First-principles data

1. monoclinic KRbCs2Cl2F2 (No. 10): r²SCAN (remark: doubtful: the cell and its end members may not have kept one structure) excess enthalpy over a mechanical mixture of P2/m Cs2RbKF4 and P2/m Cs2RbKCl4 111.3 meV/atom